Calculated properties

otherwise H-covered 3C-SiC(001)-2×1, reaction SiH2(g) + CH3* → CH2(SiH3)* (insertion in a surface bond) at a surface Si atom, neighbouring Si site occupied by H, cell area 1.52 nm² | rev-vdW-DF2//r²SCAN+rVV10 (remark: not checked against measurements) | activation barrier (from the adsorbed state): 0.60 eV | reverse barrier: 2.75 eV
β-Si3N4(0001) (NH2: 6.0/nm², NH: 6.0/nm²), reaction N-H* + Si3H8 → N-SiH2(SiH3)* + SiH4 (first ligand exchange), in-plane supercell area of 1.50 nm² | HSE06-D3(BJ)//r²SCAN+rVV10 with a CCSD(T) cluster correction (remark: r2SCAN+rVV10 missed its lab check on barriers; a higher saddle may lie on the way; the saddle covers only part of the step) | activation barrier (from the adsorbed state): 1.30 eV | transition-state energy (relative to the separated reactants): 0.73 eV | reverse barrier (from the adsorbed products): 1.84 eV | overall barrier (largest rise from any state to a later one, desorption included): 1.30 eV
clean InP(001)-2×4 with heterodimers, reaction GeH4(g) → GeH3* + H* (dissociative adsorption; GeH3 goes to the In atom and H to the P atom) at the two atoms of one dimer (bare In and bare P), in-plane supercell area of 2.77 nm² | RPBE//r²SCAN+rVV10 (remark: r2SCAN+rVV10 missed its lab check on barriers) | activation barrier (from the adsorbed state): 0.84 eV | transition-state energy (relative to the separated reactants): 0.96 eV | reverse barrier: 1.50 eV | overall barrier (largest rise from any state to a later one): 0.96 eV
amorphous SiO2 (low density), reaction Si-O + NH3 → Si-NH2 + H-O of one molecule with one Si-O bond, scission of a representative 1.61 Å bond, with 4 O around the attacked silicon and 2 Si subtending 146° at the leaving oxygen | r²SCAN on r²SCAN+rVV10 geometries (remark: barely checked against measurements; the glass is a bond-switching model; probably about 0.2 eV too low, to judge by coupled cluster on molecules; the starting state may be no true minimum) | activation barrier (from the molecule's lowest state beside the bond): 2.15 eV
H-saturated Si(100)-2×1 (two H per dimer, one on each Si), reaction Si-H* + SiH(NMe2)3 → Si-NMe2* + SiH2(NMe2)2 (ligand's swap with surface hydrogen), in-plane supercell area of 1.18 nm² | RPBE//r²SCAN+rVV10 (remark: not checked against measurements) | activation barrier (from the adsorbed state): 1.85 eV | transition-state energy (relative to the separated reactants): 2.25 eV | reverse barrier (from the adsorbed products): 1.56 eV | overall barrier (largest rise from any state to a later one, desorption included): 2.25 eV
Ta(110) with a terrace Cl coverage of 4.9 nm⁻², etch step *TaO + *Cl → TaOCl(g) (the Ta is an adatom, and takes Cl from the terrace), surface area of 1.23 nm² per cell | r²SCAN+rVV10 (remark: not checked against measurements; a higher saddle may lie on the way; other bonds change too) | activation barrier: 0.38 eV | reverse barrier (from the adsorbed products): 0.34 eV
Ge(110), with one H on each top Ge atom, etch step (*Ge)(*GeH)2GeF + HF(g) + HF(g) → (*GeH)2GeF2 + *GeH + HF(g) (HF breaking the Ge-Ge back bond, with a second HF as the proton's relay), 1.36 nm² cell | rev-vdW-DF2//r²SCAN+rVV10 (remark: r2SCAN+rVV10 missed its lab check on barriers; the relay never takes the proton) | activation barrier (from the adsorbed state): 1.74 eV | transition-state energy (relative to the separated reactants): 0.87 eV | reverse barrier (from the adsorbed products): 1.24 eV
hydroxylated β-Ga2O3(010) with 5.8 terminal and 5.8 bridging OH/nm², reaction O-H* + Ga(tBu)3 → O-Ga(tBu)2* + isobutane (first ligand exchange), A = 1.37 nm² per surface cell | r²SCAN+rVV10 (remark: this method missed its lab check on barriers; a lower path may exist) | activation barrier (from the adsorbed state): 0.98 eV | transition-state energy (relative to the separated reactants): -0.22 eV | reverse barrier (from the adsorbed products): 2.35 eV | overall barrier (largest rise from any state to a later one, desorption included): 0.98 eV
clean (100) surface of nickel, etch step XeF2(g) → F (on 2 Ni) + XeF (on 2 Ni) (XeF2 breaking its Xe-F bond), surface area of 0.96 nm² per cell | r²SCAN+rVV10 (remark: not checked against measurements; no saddle was found) | activation barrier (from the start of the path): 0.00 eV
clean GaAs(110) surface, reaction CBr4(g) → CBr3* + Br* (dissociative adsorption; CBr3 goes to the As atom and Br to the Ga atom) at two top atoms that face each other across a trough (bare Ga and bare As), A = 1.35 nm² per surface cell | RPBE//r²SCAN+rVV10 (remark: r2SCAN+rVV10 missed its lab check on barriers; a spin crossing wasn't calculated) | activation barrier (from the adsorbed state): 0.30 eV | transition-state energy (relative to the separated reactants): 0.71 eV | reverse barrier: 1.00 eV | overall barrier (largest rise from any state to a later one): 0.71 eV
clean Si(001)-2×1, strained by +3.0% in its plane, reaction Te (adatom) + Si (top layer) → Te (top layer) + Si (adatom) (an adatom's exchange into the top layer), 2.51 nm² cell | RPBE//r²SCAN+rVV10 (remark: not checked against measurements; a bare dimer is flat rather than buckled in some state; its electronic state is in doubt; on this stretched face a flat dimer may be lower) | activation barrier (largest rise from a minimum to a saddle): 2.08 eV
amorphous SnO2, reaction Sn-O + NH3 → Sn-NH2 + H-O of one molecule with one Sn-O bond, at one 2.12 Å bond picked as typical, with the attacked Sn bonded to 6 O, and the leaving O to 4 Sn at angles of 95°, 100° and 117° to the bond | PBE0-D3(BJ) on r²SCAN+rVV10 geometries (remark: barely checked against measurements; a learned potential made the glass; other bonds change too; probably about 0.2 eV too low, to judge by coupled cluster on molecules; the search is unsure in glasses with a metal; includes the molecule's move from another atom, where it may react more easily) | activation barrier (from the molecule's lowest state beside the bond): 0.75 eV
clean GaP(110) slab, etch step *GaBr + HBr(g) → *GaBr-Br + H (on 1 P), where Br is shared with Ga (HBr splitting its H-Br bond; once the site has reacted with 1 HBr), surface area of 1.25 nm² per cell | RPBE//r²SCAN+rVV10 (remark: not checked against measurements; a barrierless path may exist; a higher saddle may lie on the way; the saddle covers only a later part of the step) | activation barrier (from the start of the path): 0.78 eV | transition-state energy (relative to the separated reactants): -0.32 eV
amorphous AlOF, ligand transfer F* + CCl4 → Cl* + CFCl3, which hands Cl to a top Al atom (originally bonded to 4 F and 2 O), surface area of 1.39 nm² per cell | RPBE//r²SCAN+rVV10 (remark: r2SCAN+rVV10 missed its lab check on barriers; a higher saddle may lie on the way; one site of one small amorphous model; the starting site has a lower form) | activation barrier (from the adsorbed state): 1.41 eV | transition-state energy (relative to the separated reactants): 1.73 eV | reverse barrier (from an intermediate): 0.05 eV
otherwise clean (001) surface of InAs in the β2(2×4) structure, reaction AsH2C(CH3)3(g) + CH3* → AsHC(CH3)3* + CH4(g) (exchange with a surface group; the molecule's H atom bonds to the surface group's C atom, and the rest of the molecule stays on the surface) at a surface In atom at the trench's edge, neighbouring As site occupied by H, cell area 2.96 nm² | HSE06-D3(BJ)//r²SCAN+rVV10 (remark: not checked against measurements) | activation barrier (from the adsorbed state): 1.41 eV | transition-state energy (relative to the separated reactants): 0.18 eV | reverse barrier (from the adsorbed products): 1.39 eV
GaN(0001) surface with 3/4 ML NH2 and 1/4 ML NH3 atop the surface Ga atoms, etch step *Ga + *NH2 + HBr(g) → *Ga-Br + NH3(g) (HBr turning NH2 into NH3), surface area of 1.05 nm² per cell | HSE06-D3(BJ)//r²SCAN+rVV10 (remark: not checked against measurements; a higher saddle may lie on the way; the polar slab has an unscreened field; the saddle covers only a later part of the step; the saddle may be that of another motion) | activation barrier (from the start of the path): 1.19 eV | transition-state energy (relative to the separated reactants): 0.04 eV
(10-10)-oriented AlN surface, otherwise free of adsorbates, reaction SiH3* → SiH2* + H* (decomposition of an adsorbed fragment; the group's H moves to a surface Al atom that is three or more bonds from its site, and its Si atom bonds to a surface N atom that is two bonds from its site) at two bonded surface atoms (Al-H and N-SiH3), in-plane supercell area of 1.23 nm² | HSE06-D3(BJ)//r²SCAN+rVV10 (remark: r2SCAN+rVV10 missed its lab check on barriers) | activation barrier: 1.28 eV | reverse barrier: 0.35 eV
ScF3(100) at its fivefold site, ligand transfer F* + GeCl4 → Cl* + GeFCl3, which hands Cl to a top Sc atom (originally bonded to 5 F), 1.62 nm² cell | rev-vdW-DF2//r²SCAN+rVV10 (remark: r2SCAN+rVV10 missed its lab check on barriers) | activation barrier (from the adsorbed state): 0.42 eV | transition-state energy (relative to the separated reactants): -0.03 eV | reverse barrier (from the adsorbed products): 0.19 eV | overall barrier (largest rise from any state to a later one, desorption included): 0.70 eV
(0001) LaF3, ligand transfer F* + B(CH3)3 → CH3* + BF(CH3)2, which hands CH3 to a top La atom (originally bonded to 9 F), surface area of 1.33 nm² per cell | HSE06-D3(BJ)//r²SCAN+rVV10 (remark: r2SCAN+rVV10 missed its lab check on barriers; a higher saddle may lie on the way; a lower path may exist; the barrier may be largely the molecule's release from another site; the saddle covers only a later part of the step) | activation barrier (from the adsorbed state): 1.97 eV | transition-state energy (relative to the separated reactants): 1.21 eV | overall barrier (largest rise from any state to a later one, desorption included): 2.11 eV
amorphous Al2O3 with 7.2×10¹⁴ OH/cm², reaction O-H* + SiH3(NiPr2) → O-SiH3* + HNiPr2 (first ligand exchange), A = 1.11 nm² per surface cell | rev-vdW-DF2//r²SCAN+rVV10 (remark: r2SCAN+rVV10 missed its lab check on barriers; one patch of a glass that a learned potential made) | activation barrier (from the adsorbed state): 0.37 eV | transition-state energy (relative to the separated reactants): -0.45 eV | reverse barrier (from the adsorbed products): 0.56 eV | overall barrier (largest rise from any state to a later one, desorption included): 0.37 eV
Ge(001)-(2×1) with all other surface sites capped by H, reaction I* + H* → HI(g) (recombinative desorption) at neighbouring atoms of two dimers in one row (Ge-I and Sn-H), A = 2.56 nm² per surface cell | RPBE//r²SCAN+rVV10 (remark: r2SCAN+rVV10 missed its lab check on barriers; no saddle was found) | activation barrier: 1.47 eV
sphalerite-structure ZnS(110), one H2S for every top Zn, with one third split into SH plus H, etch step *Zn + *SH + HCl(g) → *Zn-Cl + H2S(g) (HCl turning SH into H2S), surface area of 1.22 nm² per cell | r²SCAN+rVV10 (remark: not checked against measurements; the reference surface relaxed to a lower form) | activation barrier (from the adsorbed state): 0.43 eV | transition-state energy (relative to the separated reactants): 0.06 eV | reverse barrier (from an intermediate): 0.03 eV
Nb(110) with 0.8 F per nm² on its terrace, etch step *NbO + *F → NbOF(g) (the Nb is an adatom, and takes F from the terrace), 1.23 nm² cell | RPBE//r²SCAN+rVV10 (remark: not checked against measurements; a higher saddle may lie on the way; its electronic state is in doubt) | activation barrier: 0.30 eV